LDA run on InBrI2 in P-1 finished: volume = 39.1 Å³/atom
r2SCAN run on Al3RhTiW in Amm2 finished: density of states within about 0.2 eV of the Fermi level = 0.551 states/eV per atom, Drude plasma energy (mean over directions) = 3.118 eV, resistivity times mean free path, ρλ (mean over directions) = 18.72 10⁻¹⁶ Ω m²
MACE-MPA-0 (machine-learned potential) run on Cr7Mo in I4/mmm finished: lowest optical phonon at the zone centre (negative if imaginary) = 156.0 cm⁻¹
HSE06 run on AgHg2InSe4 in Cm finished: calculated band gap = 0.24 eV
HSE06 run on AlGa2N4Sc in Pmm2 finished: calculated band gap = 3.75 eV
r2SCAN run on Al4NbTi in F-43m (remark: without LO-TO splitting) finished: top optical phonon = 571 cm-1
r2SCAN+D3(BJ) run on Ge3Ga3Sb3SeS2 in P31m finished: density = 4.923 g/cm³, mean distance to the nearest neighbour = 2.465 Å, lattice constant a = 6.762 Å, lattice constant c = 7.968 Å, mean distance from Se to its 3 nearest neighbours = 2.527 Å, mean distance from S to its 3 nearest neighbours = 2.406 Å
r2SCAN+SOC run on N3Ta4 in I4/mmm, +0.8% uniaxial strain along [001] finished: density of states within about 0.2 eV of the Fermi level = 0.267 states/eV per atom, energy relative to the unstrained cell = 1.290 meV/atom, uniaxial stress, positive in tension = 4.247 GPa